## CeRuGeH2 in Cmcm
HSE results
calculated band-gap energy: 0.0 eV

## orthorhombic rubidium platinum telluride (Rb2Pt3Te4) in Fmmm
HSE results
calculated band-gap energy: 1.4 eV

## Tl2MnCr2Te6 in C2/m
HSE results
calculated band-gap energy: 0.0 eV

## CaBi2RuO8 in P2/m
HSE results
calculated band-gap energy: 0.2 eV

## Na3Ba2YbBiSb2 in Amm2
r2SCAN+rVV10 results
calculated band-gap energy: 0.1 eV

## monoclinic cesium calcium zinc fluoride (CsCaZnF6) in C2/m
r²SCAN results
calculated band-gap energy: 0.0 eV

## rhombohedral sodium thallium fluoride (NaTl2F7) in R-3m
HSE results
calculated band-gap energy: 3.6 eV

## monoclinic Y(SO4)(OH) (yttrium hydroxide sulfate) in P21/c
HSE results
calculated band-gap energy: 7.6 eV

## triclinic potassium beryllium oxide (K4BeO3) in P-1
r²SCAN results
calculated band-gap energy: 2.6 eV

## rhombohedral ordered Mg0.5Zn0.5Se in R3m
HSE results
calculated band-gap energy: 2.8 eV

## C24H22O12P4Rb2 in P-1
HSE results
calculated band-gap energy: 3.9 eV

## rhombohedral sodium zirconium vanadium oxide (NaZr2V3O12) in R-3c
HSE results
calculated band-gap energy: 4.4 eV

## cubic Sc-Cu-Ag compound Sc12Cu6Ag in Im-3
r²SCAN results
calculated band-gap energy: 0.0 eV

## Rb2ScTe3O12 in R-3m
HSE results
calculated band-gap energy: 0.0 eV

## cyclotriborazane (B3N3H12)
HSE results
calculated band-gap energy: 7.3 eV

## triclinic potassium copper chromium chloride (KCu2CrCl8) in P-1
HSE results
calculated band-gap energy: 2.7 eV

## trigonal barium indium ruthenium oxide (Ba2InRuO6) in P-3m1
HSE results
calculated band-gap energy: 2.6 eV

## monoclinic potassium protactinium selenide (K5PaSe5) in C2/m
HSE results
calculated band-gap energy: 2.7 eV

## PdSO4 in C2/c
HSE results
calculated band-gap energy: 3.2 eV

## monoclinic strontium lanthanum iridium oxide (Sr2LaIrO6) in C2/m
HSE results
calculated band-gap energy: 1.4 eV

## trigonal Ba3Si6O9N4 in P3
GW (G0W0 from r2SCAN) results
calculated band-gap energy: 7.1 eV

## orthorhombic FeZnCu4Ge2S8 in Amm2
HSE results
calculated band-gap energy: 1.9 eV

## rhombohedral NaHf2As3O12 in R-3c
HSE results
calculated band-gap energy: 6.2 eV

## ErRuSi in Pnma
r²SCAN results
remark: 4f levels left out
calculated band-gap energy: 0.0 eV